DFT results

| Formula | Symmetry | Theory | Remark | Result | measured |
|---|---|---|---|---|---|
| tetragonal Cu2MgSiTe4 | I-42m | r²SCAN+rVV10 | - | phonon cutoff frequency 370 cm⁻¹; frequency of the highest longitudinal optical (LO) mode at the Γ point 370 cm⁻¹; ⟨ωph⟩ 155 cm⁻¹; ΘD from the first moment of the phonon DOS 298 K; largest frequency gap in the phonon band structure 70 cm⁻¹; zero-point energy 28.9 meV per atom | - |
| rhombohedral Pt2Se3 | R-3m | r²SCAN+rVV10 | - | phonon cutoff frequency 229 cm⁻¹; ⟨ωph⟩ 159 cm⁻¹; ΘD from the first moment of the phonon DOS 305 K; largest frequency gap in the phonon band structure 0 cm⁻¹; zero-point energy 29.6 meV per atom; cv at 298 K 0.188 kJ/(kg K) | - |
| LiC5H3O4N2·H2O | P1 | r²SCAN+rVV10 | - | phonon cutoff frequency 3571 cm⁻¹; frequency of the highest longitudinal optical (LO) mode at the Γ point 3571 cm⁻¹; ⟨ωph⟩ 977 cm⁻¹; ΘD from the first moment of the phonon DOS 1875 K; largest frequency gap in the phonon band structure 1326 cm⁻¹; zero-point energy 181.8 meV per atom | - |
| BiIn2SbTe4 | P2/m | r²SCAN+rVV10 | may be too low, without LO-TO splitting | phonon cutoff frequency 138 cm⁻¹ | - |
| LaCu2F6 | C2/m | r2SCAN meta-GGA | may be too low, without LO-TO splitting | phonon cutoff frequency 473 cm⁻¹ | - |
| monoclinic YAgTeSe | P21 | r²SCAN+rVV10 | - | phonon cutoff frequency 218 cm⁻¹; frequency of the highest longitudinal optical (LO) mode at the Γ point 218 cm⁻¹; ⟨ωph⟩ 110 cm⁻¹; ΘD from the first moment of the phonon DOS 212 K; largest frequency gap in the phonon band structure 0 cm⁻¹; zero-point energy 20.5 meV per atom | - |
| BaMnB2O5 | P21/c | r²SCAN+U | - | phonon cutoff frequency 1460 cm⁻¹; frequency of the highest longitudinal optical (LO) mode at the Γ point 1460 cm⁻¹; ⟨ωph⟩ 501 cm⁻¹; ΘD from the first moment of the phonon DOS 961 K; largest frequency gap in the phonon band structure 155 cm⁻¹; zero-point energy 93.2 meV per atom | - |
| rhombohedral HgInAsSe | R3m | r²SCAN+rVV10 | may be too low, without LO-TO splitting | phonon cutoff frequency 235 cm⁻¹ | - |
| monoclinic PtAsS4 | C2/m | r²SCAN+rVV10 | - | phonon cutoff frequency 352 cm⁻¹; ⟨ωph⟩ 222 cm⁻¹; ΘD from the first moment of the phonon DOS 425 K; largest frequency gap in the phonon band structure 0 cm⁻¹; zero-point energy 41.2 meV per atom; cv at 298 K 0.338 kJ/(kg K) | - |
| tetragonal KH4F5 | I41/a | r2SCAN meta-GGA | - | phonon cutoff frequency 3404 cm⁻¹; ⟨ωph⟩ 755 cm⁻¹; ΘD from the first moment of the phonon DOS 1449 K; largest frequency gap in the phonon band structure 2004 cm⁻¹; zero-point energy 140.5 meV per atom; cv at 298 K 1.14 kJ/(kg K) | - |
| orthorhombic rubidium pentasulfide | P212121 | r²SCAN+rVV10 | - | phonon cutoff frequency 505 cm⁻¹; ⟨ωph⟩ 176 cm⁻¹; ΘD from the first moment of the phonon DOS 338 K; largest frequency gap in the phonon band structure 103 cm⁻¹; zero-point energy 32.8 meV per atom; cv at 298 K 0.482 kJ/(kg K) | - |
| tetragonal CrSnRuO6 | P42nm | r²SCAN+U | may be too low, without LO-TO splitting | phonon cutoff frequency 767 cm⁻¹ | - |
| hexagonal Zr5AgSn3 | P63/mcm | r2SCAN meta-GGA | - | phonon cutoff frequency 237 cm⁻¹; ⟨ωph⟩ 136 cm⁻¹; ΘD from the first moment of the phonon DOS 261 K; largest frequency gap in the phonon band structure 0 cm⁻¹; zero-point energy 25.3 meV per atom; cv at 298 K 0.234 kJ/(kg K) | - |
| monoclinic NiPd3Si4 | P21/m | r2SCAN meta-GGA | - | phonon cutoff frequency 412 cm⁻¹; ⟨ωph⟩ 219 cm⁻¹; ΘD from the first moment of the phonon DOS 420 K; largest frequency gap in the phonon band structure 0 cm⁻¹; zero-point energy 40.7 meV per atom; cv at 298 K 0.366 kJ/(kg K) | - |
| rhombohedral NaTlS2 | R-3m | r2SCAN meta-GGA | - | phonon cutoff frequency 278 cm⁻¹; frequency of the highest longitudinal optical (LO) mode at the Γ point 274 cm⁻¹; ⟨ωph⟩ 151 cm⁻¹; ΘD from the first moment of the phonon DOS 290 K; largest frequency gap in the phonon band structure 0 cm⁻¹; zero-point energy 28.1 meV per atom | - |
| trigonal SrCo2F6 | P-31m | r²SCAN+U | - | phonon cutoff frequency 477 cm⁻¹; frequency of the highest longitudinal optical (LO) mode at the Γ point 477 cm⁻¹; ⟨ωph⟩ 245 cm⁻¹; ΘD from the first moment of the phonon DOS 469 K; largest frequency gap in the phonon band structure 0 cm⁻¹; zero-point energy 45.5 meV per atom | - |
| rhombohedral ordered GeTe0.75Se0.25 | R3m | r²SCAN+rVV10 | - | phonon cutoff frequency 200 cm⁻¹; frequency of the highest longitudinal optical (LO) mode at the Γ point 184 cm⁻¹; ⟨ωph⟩ 108 cm⁻¹; ΘD from the first moment of the phonon DOS 207 K; largest frequency gap in the phonon band structure 0 cm⁻¹; zero-point energy 20.1 meV per atom | - |
| monoclinic europium orthotantalate | P2/c | r2SCAN meta-GGA | - | phonon cutoff frequency 816 cm⁻¹; frequency of the highest longitudinal optical (LO) mode at the Γ point 816 cm⁻¹; ⟨ωph⟩ 350 cm⁻¹; ΘD from the first moment of the phonon DOS 671 K; largest frequency gap in the phonon band structure 0 cm⁻¹; zero-point energy 65.1 meV per atom | - |
| monoclinic ordered Mg0.5Hg0.5Se | Cm | r²SCAN+rVV10 | - | phonon cutoff frequency 304 cm⁻¹; frequency of the highest longitudinal optical (LO) mode at the Γ point 304 cm⁻¹; ⟨ωph⟩ 140 cm⁻¹; ΘD from the first moment of the phonon DOS 268 K; largest frequency gap in the phonon band structure 0 cm⁻¹; zero-point energy 26.0 meV per atom | - |
| pyrite-type MgTe2 | Pa-3 | r²SCAN+rVV10 | - | phonon cutoff frequency 255 cm⁻¹; frequency of the highest longitudinal optical (LO) mode at the Γ point 255 cm⁻¹; ⟨ωph⟩ 134 cm⁻¹; ΘD from the first moment of the phonon DOS 258 K; largest frequency gap in the phonon band structure 76 cm⁻¹; zero-point energy 25.0 meV per atom | - |
| Mn3InC | Pm-3m | r2SCAN meta-GGA | - | phonon cutoff frequency 654 cm⁻¹; ⟨ωph⟩ 249 cm⁻¹; ΘD from the first moment of the phonon DOS 478 K; largest frequency gap in the phonon band structure 171 cm⁻¹; zero-point energy 46.3 meV per atom; cv at 298 K 0.369 kJ/(kg K) | - |
| zinc-blende gallium antimonide | - | r²SCAN+rVV10 | - | phonon cutoff frequency 235 cm⁻¹; frequency of the highest longitudinal optical (LO) mode at the Γ point 235 cm⁻¹; ⟨ωph⟩ 148 cm⁻¹; ΘD from the first moment of the phonon DOS 283 K; largest frequency gap in the phonon band structure 20 cm⁻¹; zero-point energy 27.5 meV per atom | zone-centre LO phonon 7.19 THz (cubic), Debye temperature 269 K (cubic, 300 K) |
| CdZnS2 | Pmc21 | r2SCAN meta-GGA | - | phonon cutoff frequency 333 cm⁻¹; frequency of the highest longitudinal optical (LO) mode at the Γ point 333 cm⁻¹; ⟨ωph⟩ 192 cm⁻¹; ΘD from the first moment of the phonon DOS 367 K; largest frequency gap in the phonon band structure 68 cm⁻¹; zero-point energy 35.6 meV per atom | - |
| Sr3Ge2B6O16 | P-1 | r2SCAN meta-GGA | - | phonon cutoff frequency 1444 cm⁻¹; frequency of the highest longitudinal optical (LO) mode at the Γ point 1432 cm⁻¹; ⟨ωph⟩ 545 cm⁻¹; ΘD from the first moment of the phonon DOS 1045 K; largest frequency gap in the phonon band structure 121 cm⁻¹; zero-point energy 101.3 meV per atom | - |